Simulation summary

lithium selenide (110) (Fm3̄m) grown on cesium lead bromide (110) (Pm3̄m)
functional: r2SCAN+rVV10
work of interfacial separation: 0.54 J/m2
shortest distance across the interface: 2.55 Å
interface dipole Δ: -0.30 eV

VPt₂/gallium nitride (0001) Schottky junction
functional: r2SCAN
interface energy per unit area: 1.64 J/m2

1L tin disulfide in contact with zirconium silicon selenide
functional: r2SCAN+rVV10
unrelaxed work of adhesion: 0.249 J/m2
interfacial separation d_int: 3.345 Å
WF of the contact: 4.905 eV
vacuum level change (sheet-covered minus bare surface): 0.330 eV

lanthanum oxide (110) (Ia3̄) grown on cadmium sulfide (110) (F4̄3m)
functional: r2SCAN+rVV10
work of interfacial separation: 1.16 J/m2
shortest distance across the interface: 2.17 Å
interface dipole Δ: -2.46 eV

AgYTe₂(100) (P4̄2₁m)/RbO(011) (Immm) junction
functional: r2SCAN+rVV10 with HSE06 band edges
valence band offset ΔE_v (positive if lower in RbO): -0.50 eV
conduction band offset ΔE_c (positive if lower in RbO): -2.56 eV

interface of Cd₀.₃₇₅Mg₀.₆₂₅Te with cadmium telluride, (110) orientation, at the in-plane lattice constant of CdTe
functional: HSE06 + SOC
conduction band offset ΔE_c (positive if lower in Cd₀.₃₇₅Mg₀.₆₂₅Te): -0.538 eV
valence band offset ΔE_v (positive if lower in CdTe): -0.400 eV
calculated band gap E_g of Cd₀.₃₇₅Mg₀.₆₂₅Te: 2.204 eV
calculated band gap E_g of CdTe: 1.266 eV

interface of β-Al₁.₅In₀.₂₅Ga₀.₂₅O₃ with β-AlGaO₃, (010) orientation, at the in-plane lattice constant of β-Ga₂O₃
functional: a dielectric-dependent hybrid + SOC
remark: this method failed a lab check: barrier for holes
valence band offset ΔE_v (positive if lower in β-AlGaO₃): -0.197 eV

zinc germanium phosphide (110) (I4̄2d)/Ga₂AsP(100) (P4̄m2) [zincblende (110)] junction
functional: r2SCAN+rVV10 with HSE06 band edges
remark: not checked against measurements
valence band offset ΔE_v (positive if lower in Ga₂AsP): -0.22 eV
conduction band offset ΔE_c (positive if lower in Ga₂AsP): -0.11 eV

tungsten monoboride/diamond(111) Schottky junction
functional: r2SCAN with HSE06 band edges
remark: this method failed its lab check
n-type Schottky barrier height: 4.68 eV
p-type Schottky barrier height: 0.61 eV

F-43m InP(110) on Fd-3m Ge(110), fit 3
functional: r2SCAN+rVV10 with HSE06 band edges
remark: this method missed its lab check
valence band offset ΔE_v (positive if lower in Ge): -0.96 eV
conduction band offset ΔE_c (positive if lower in Ge): -0.25 eV
experiment: the interface of Ge with InP: valence band offset 0.64 eV (in size, photoemission), conduction band offset 0.04 eV (Ge's edge is the higher, (110) face, amorphous Ge on InP(110), photoemission)

I4/mcm W5Si3(110) on Pm-3m Ti3InN(110)
functional: r2SCAN+rVV10
work of interfacial separation: 4.31 J/m2
shortest distance across the interface: 2.47 Å
contact potential difference V_CPD: 1.21 eV

cadmium chloride (0001) (R3̄m)/aluminum carbide (0001) (R3̄m) junction
functional: r2SCAN+rVV10 with HSE06 band edges
valence band offset ΔE_v (positive if lower in Al₄C₃): -4.14 eV
conduction band offset ΔE_c (positive if lower in Al₄C₃): -1.42 eV